| Formula | Case | Functional | Axial stress at an applied strain of 0% [GPa] | Axial stress at an applied strain of 3% [GPa] | Axial stress at an applied strain of 6% [GPa] | Axial stress at an applied strain of 9% [GPa] | Axial stress at an applied strain of 12% [GPa] | Axial stress at an applied strain of 15% [GPa] |
|---|---|---|---|---|---|---|---|---|
| a perfect crystal of fcc Cu | pulled normal to (551) at 0 K with the lateral lattice held and no shear, in its smallest cell, which allows no slip, tension positive | r2SCAN | 0.1 | 6.3 | 11.3 | 15.1 | 17.9 | 19.5 |